Computed values

| Compound | Symmetry | Functional | Total magnetic moment per atom [μB/atom] |
|---|---|---|---|
| rutile-type zirconium(IV) oxide | - | r²SCAN | 0.0 |
| TiMoN₂ | P6₃/mmc | r²SCAN | 0.0 |
| K₂PtS₂ | Immm | r2SCAN+rVV10 | 0.0 |
| Sc₄Pt₃Ag | R-3m | r²SCAN | 0.0 |
| Ga₄SnSb₂Te | I-4 | HSEsol | 0.0 |
| lithium fluoride | - | r2SCAN0 | 0.0 |
| ordered Hf₀.₅Ti₀.₅Ir₃ | P4/mmm | r²SCAN | 0.0 |
| Cd3BeTe4 | P-43m | HSEsol | 0.0 |
| Hf₂Mn₃Ni | R-3m | r²SCAN | 1.3 |
| LaHfPd₆ | Fm-3m | r²SCAN | 0.0 |
| NbV₂S | I-42m | r²SCAN | 0.0 |
| Co₄Pd₃ | I4/mmm | r²SCAN | 1.2 |
| ordered BeSnSb₀.₅P₁.₅ | C2 | r2SCAN+rVV10 | 0.0 |
| BaCuBi | P6₃/mmc | GGA-PBEsol | 0.0 |